Simulation summary

At the DFT (r2SCAN) level, ZrMoN [No. 129] shows a real permittivity ε′ at 633 nm of 4.5 and an ε2 at 633 nm of 13.
At the DFT (r2SCAN) level, Cu3Al [No. 139] shows a real permittivity ε′ at 633 nm of -11 and an ε2 at 633 nm of 2.9.
According to DFT (r2SCAN), Ti5Si2P [No. 140] has a real permittivity ε′ at 633 nm of 3.9 and an ε2 at 633 nm of 17.
According to DFT (r2SCAN), PaBe13 [No. 226] has a real permittivity ε′ at 633 nm of 7.6 and an ε2 at 633 nm of 21.
At the DFT (r2SCAN) level, LaPd2Cu [No. 62] shows a real permittivity ε′ at 633 nm of 3.9 and an ε2 at 633 nm of 19.
At the DFT (r2SCAN) level, SrLa3Mg4 [No. 47] shows a real permittivity ε′ at 633 nm of -6.1 and an ε2 at 633 nm of 16.
According to DFT (r2SCAN), Sc8Rh [No. 139] has a real permittivity ε′ at 633 nm of -4.1 and an ε2 at 633 nm of 13.
According to DFT (r2SCAN), La6Ag2Au [No. 164] has a real permittivity ε′ at 633 nm of -12 and an ε2 at 633 nm of 19.
According to DFT (r2SCAN), MgTa4Se8 [P63/mmc] has a real permittivity ε′ at 633 nm of 11 and an ε2 at 633 nm of 4.2.
According to DFT (r2SCAN), CaSc3Ru2 [P4/mmm] has a real permittivity ε′ at 633 nm of -1.4 and an ε2 at 633 nm of 15.
At the r²SCAN+rVV10 level, GeIrSe4 [No. 12] shows a real permittivity ε′ at 633 nm of 13 and an ε2 at 633 nm of 7.2.
According to DFT (r2SCAN), CaPd3Al [Cm] has a real permittivity ε′ at 633 nm of -4.8 and an ε2 at 633 nm of 15.
At the DFT (r2SCAN) level, SrAu6Sn2 [No. 123] shows a real permittivity ε′ at 633 nm of 0.03 and an ε2 at 633 nm of 24.
According to DFT (r2SCAN), Rb4NaZn3F12 [Im-3m] has a real permittivity ε′ at 633 nm of 1.9 and an ε2 at 633 nm of 0.13.
At the DFT (r2SCAN) level, BaAg10In2 [Fmmm] shows a real permittivity ε′ at 633 nm of -19 and an ε2 at 633 nm of 11.
According to DFT (r2SCAN), W2Fe3Co [P63/mmc] has a real permittivity ε′ at 633 nm of 4.4 and an ε2 at 633 nm of 33.
At the DFT (r2SCAN) level, ZrGa2 [No. 65] shows a real permittivity ε′ at 633 nm of 3.7 and an ε2 at 633 nm of 25.
At the DFT (r2SCAN) level, YPdCu2Ga4 [No. 166] shows a real permittivity ε′ at 633 nm of 1.6 and an ε2 at 633 nm of 19.
According to DFT (r2SCAN), CaY2Pt3 [P4/mmm] has a real permittivity ε′ at 633 nm of -8.6 and an ε2 at 633 nm of 13.
At the DFT (r2SCAN) level, CaRh4P2 [No. 136] shows a real permittivity ε′ at 633 nm of -4.7 and an ε2 at 633 nm of 31.
At the DFT (r2SCAN) level, TiMn5Al4 [No. 123] shows a real permittivity ε′ at 633 nm of 1.2 and an ε2 at 633 nm of 19.
According to DFT (r2SCAN), ScNiCu4 [No. 216] has a real permittivity ε′ at 633 nm of -14 and an ε2 at 633 nm of 23.
According to DFT (r2SCAN), ScZrTi [No. 164] has a real permittivity ε′ at 633 nm of -3.3 and an ε2 at 633 nm of 26.
At the DFT (r2SCAN) level, NbWMo6 [No. 123] shows a real permittivity ε′ at 633 nm of -1.1 and an ε2 at 633 nm of 28.